Computed values

Ce-doped tetragonal Hf₀.₅Zr₀.₅O₂ (P42/nmc) with 18.8% of the cation sites substituted, zero stress, one Hf₁₃Zr₁₃Ce₆O₆₄ special quasirandom structure (SQS) by r2SCAN+rVV10 (remark: the tetragonal cell is distorted, and is tetragonal only on average) -> Ce effective coordination number 7.6, mean bond length at Ce sites 2.311 Å, Hf effective coordination number 6.5, mean bond length at Hf sites 2.124 Å, Zr effective coordination number 6.9, mean bond length at Zr sites 2.168 Å
the 180° domain wall on (100) in polar orthorhombic (Pca21) ZrO2, with the tetragonal pattern reversed and the polar layers in register, at -3% biaxial strain across the polar axis by r2SCAN+rVV10 -> mean Zr bond length in the bulk-like region of a domain 2.135 Å, mean bond length d_av of Zr in the domain-wall layer 2.145 Å, mean zirconium bond length at the transition state of the moving domain wall 2.146 Å
Ti(NMe2)4 adsorbed on bare RuAl(110), molecular adsorption, coverage 1.00 nm⁻² by rev-vdW-DF2 -> shortest bond from adsorbate N to surface Ru 2.19 Å
gas-phase reaction NiCl2(NHMe2) → NiCl2 + HNMe2 by a collision-limit estimate on ωB97M-V//PBE0-D3(BJ) (remark: not checked against measurements; unsure, as CCSD(T) disagrees) -> log₁₀ of the upper-bound high-pressure-limit rate coefficient in s⁻¹ at 200 °C 2.1, log₁₀ of the upper-bound high-pressure-limit rate coefficient in s⁻¹ at 300 °C 4.7, log₁₀ of the upper-bound high-pressure-limit rate coefficient in s⁻¹ at 400 °C 6.6
(100)-oriented copper with a clean surface, etch step NF3(g) → F (on 2 Cu) + NF2 (on 3 Cu) (NF3 breaking its N-F bond), 1.01 nm² surface cell by transition-state theory on RPBE//r2SCAN+rVV10 (remark: not checked against measurements) -> log10 of the rate per empty site in s⁻¹ for gas-phase reactant at 1 Torr crossing the barrier at 25 °C -8.1, log10 of the rate per empty site in s⁻¹ for gas-phase reactant at 1 Torr crossing the barrier at 250 °C -3.5, log10 of the rate per empty site in s⁻¹ for gas-phase reactant at 1 Torr crossing the barrier at 600 °C -0.8
Rh [Fm-3m], jump of one solute Ge atom into a neighboring Rh vacancy, 2.69 Å jump with fractional vector 0, 0.5, 0.5 by PBEsol + a wind-force scattering model (remark: the same calculation in r2SCAN missed its lab check; its sign is often wrong in transition metals) -> wind effective valence times resistivity, K, with the current parallel to the atomic jump (negative sign for a wind force along the electron flow) 60 μΩ-cm
CoSi2 [Fm-3m], free-standing 0.44 nm thick (100) film, 3 atomic layers, both faces Si-terminated by RPBE on rescaled r2SCAN geometries (remark: this method missed its lab check on elements' work functions) -> work function Φ 4.53 eV
gaseous WI6, name: tungsten hexaiodide by r2SCAN-D4//ωB97X-D3(BJ) (remark: not checked against measurements; the neutral has a lower form) -> vertical IE 8.11 eV, adiabatic ionisation energy to the rearranged cation 7.52 eV, adiabatic electron affinity (AEA) 3.95 eV
4H-SiC [P63mc], Zr migration by the interstitial mechanism, path: the lowest for long-range travel within one plane, charge 0 by PBEsol (remark: a change of spin could lower the barrier; the supercell may bias an open shell's anisotropy; not checked against measurements) -> biaxial strain sensitivity of the activation energy for migration, (001) plane, tension positive -8 meV/%, lower limit over orientations of the slope of hopping barrier versus tensile strain, uniaxial loading along [100] -11 meV/%, largest (most positive) strain coefficient of the migration energy among orientations, under uniaxial tension along [100] 1 meV/%
clean Si(111)-2×2 with adatoms, reaction SiH3Cl(g) → SiH2Cl* + H* (dissociative adsorption; SiH2Cl goes to the Si rest atom and H to the Si adatom) at an adatom and the nearest rest atom (bare Si and bare Si), 1.54 nm² supercell by transition-state theory on r2SCAN+rVV10 (remark: this method missed its lab check on barriers) -> log10 k for the surface reaction of the adsorbed reactant (k in s⁻¹, 800 °C) 8.9, log10 k for the surface reaction of the adsorbed reactant (k in s⁻¹, 1000 °C) 9.2
amorphous HfO₂ bearing 6.7 OH groups per square nanometer, C atom (in C3H7Cl2Si; bonded to 3 H and C) of reacted Si(nPr)Cl3 (split into C3H7Cl2Si (on O) and Cl (on Hf)), coverage 0.84 × 10¹⁴ cm⁻² by PBEsol ΔSCF on r2SCAN+rVV10 geometries (remark: its lab check passed, but had no case like this; one small patch, and a learned potential made the glass; other products may be lower) -> C 1s core ionization energy (relative to the vacuum level of the surface with no adsorbate, calibrated using one experimental peak) 289.47 eV
bare Co(0001), reaction C4H9S* → C4H8 + SH* at a full inhibitor layer of butanethiol (bound by BuSH → C4H9S* + ½ H2; 6.1 per nm²), 1.47 nm² cell by transition-state theory on r2SCAN+rVV10 (remark: this method missed its lab check on layers' densities and losses; a higher saddle may lie on the way; with estimated vibrations) -> log10(r_net / s⁻¹) per site at 150 °C, competing reactions neglected -12.0, log10(r_net / s⁻¹) per site at 250 °C, competing reactions neglected -7.2, log10(r_net / s⁻¹) per site at 350 °C, competing reactions neglected -3.9, log10(r_net / s⁻¹) per site at 450 °C, competing reactions neglected -1.5